nitrided SiO₂ film on the polar 4H-SiC surfaces, Si atom (bonded to 1 H at 1.74 Å and 4 C at 1.90 to 2.00 Å; bonded to the added H; 3.1 Å into the 4H-SiC from the interface at the Si face (0001) of 4H-SiC) at interstitial H (charge -1; 2.5 Å into the 4H-SiC from the interface at the Si face (0001) of 4H-SiC) in a stack by HSE06 (remark: one small model of the interface) -> ground-state Si partial charge from intrinsic atomic orbitals 1.04 e
SiO2 on Si(001) (model 2), Si atom (bonded to 4 Si at 2.32 to 2.40 Å; 1.2 Å into the Si from the interface) in a stack by HSE06 (remark: one small model of the interface) -> ground-state Si partial charge from intrinsic atomic orbitals -0.13 e
SiO₂ on Si₀.₇₅Ge₀.₂₅(001) pseudomorphic to Si, Si atom (bonded to 1 O at 1.67 Å and 2 Si at 2.39 to 2.40 Å; 1.4 Å from the defect's centre; 0.6 Å into the Si0.75Ge0.25 from the interface) at an O vacancy (charge 0; 0.2 Å into the Si0.75Ge0.25 from the interface) in a stack by HSE06 (remark: one small model of the interface; the alloy is an ordered stand-in) -> ground-state Si partial charge from intrinsic atomic orbitals 0.56 e
HfO2/SiO2 on Si(001) (model 2), Si atom (bonded to 1 O at 1.67 Å and 3 Si at 2.36 to 2.42 Å; 0.5 Å into the Si from the Si/SiO2 interface at the channel's lower face) in a stack by HSE06 (remark: one small model of the interface) -> ground-state Si partial charge from intrinsic atomic orbitals 0.58 e